{"compound": "Sn3(P2O7)2 (010) surface", "space_group": "P21/c, no. 14", "method": "DFT-r2SCAN", "remark": "perhaps lowered by a distortion", "surface energy [J m⁻²]": 0.43}
{"compound": "Zr3AlN", "space_group": "Cmcm, no. 63", "method": "r2SCAN+rVV10", "magnetic moment [μB/atom]": 0.00}
{"compound": "Hf4N3", "space_group": "R-3m", "method": "DFT-r2SCAN", "mass per unit volume [g/cm3]": 13.55, "cohesive energy of the solid [eV atom⁻¹]": 7.38, "N(E_F) [per eV per atom]": 0.292}
{"compound": "SrCuSn3 (131) surface", "space_group": "Cmmm, no. 65", "method": "RPBE", "RPBE molecular adsorption energy of NH3 [eV]": -0.57}
{"compound": "CeCu2Sn2", "space_group": "P4/nmm, no. 129", "method": "DFT-r2SCAN", "magnetic moment [μB/atom]": 0.00}
{"compound": "AgZnGaSe3", "space_group": "I-42d, no. 122", "method": "DFT-HSE06", "atomic volume [A^3/atom]": 24.4}
{"compound": "Mg2FeF6", "space_group": "P42/mnm, no. 136", "method": "r2SCAN+U, Reuss's bound at 300 K", "r2SCAN+U Reuss bulk modulus B_R at 300 K [GPa]": 101.6}
{"compound": "InSnF3", "space_group": "Cm, no. 8", "method": "DFT-HSE06", "calculated smallest valence-to-conduction band separation at the same k-point [eV]": 3.44}
{"compound": "Hg8Zn3FeTe12", "space_group": "P1", "method": "r2SCANh", "maximum local moment m_max [μ_B]": 3.47, "saturation magnetisation μ_0M_s [T]": 0.00, "magnetic energy difference ΔE = E_other − E_FM (lowest-energy other order) [meV per magnetic atom]": -6}
{"compound": "SrRh2Al3 (100) surface", "space_group": "Cmcm, no. 63", "method": "the study of adsorption in HSE06 (starting from r2SCAN's structures)", "HSE06 ΔE_ads(H) [eV]": -0.35, "HSE06 ΔE_ads(S) [eV]": -2.715, "E_ads(H) − E_ads(S) (HSE06) [eV]": 2.37}
{"compound": "SbO(PO4)", "space_group": "C2/c, no. 15", "method": "DFT-r2SCAN", "single-particle level of the hole polaron measured from the VBM [eV]": 2.31, "E_ST (hole) [eV]": 0.96}
{"compound": "HfZr5N3", "space_group": "Cmmm", "system": "(391) surface", "method": "DFT-r2SCAN", "vacuum work function [eV]": 3.12}